Computed values

DFT-PBEsol predicts that WSe3 in Pm-3m, No. 221 has a density of states N(E) averaged over approximately EF ± 0.2 eV of 0.684 states/eV per atom.

rev-vdW-DF2 predicts that SnGeSe2 in R3m has a lowest optical phonon frequency at Γ (imaginary shown as negative) of 51.54 cm⁻¹.

DFT-PBE predicts that Ta12Pt2AgAl in P2/m, No. 10 (on the lattice of Mo12Pt2AgAl) has an avg. NN distance rNN of 2.568 Å and an average of the 14 shortest interatomic distances from the Ta site of 2.912 Å.

PET-OMat-S+D3(BJ) (machine-learned potential) predicts that TeSe in P3_221, No. 154 has a lowest optical phonon frequency at Γ (imaginary shown as negative) of 41.50 cm⁻¹.

DFT-PBEsol predicts that CoCuAl in F-43m, No. 216 has a mean atomic volume of 13.6 Å³ per atom.

DFT-PBE predicts that GaAl4P3As2 in Imm2 (+2% biaxial strain in the (001) plane) has a length of lattice vector a of 4.037 Å, a unit-cell edge length b of 20.17 Å, a c-axis length of 5.489 Å, a density of 3.124 g/cc, an avg. NN distance rNN of 2.419 Å and a minimum first-shell distance around P of 2.402 Å.

PBE+D3(BJ) predicts that PbAl2TiO6 in P-3m1 (on the lattice of PbAl2SiO6) (remark: doubtful) has a density of states N(E) averaged over approximately EF ± 0.2 eV of 0.184 states/eV per atom.

DFT-PBEsol predicts that TiPtS2Se2 in P2/m, No. 10 (on the lattice of SnPtS2Se2) (remark: doubtful) has a density of states N(E) averaged over approximately EF ± 0.2 eV of 0.341 states/eV per atom.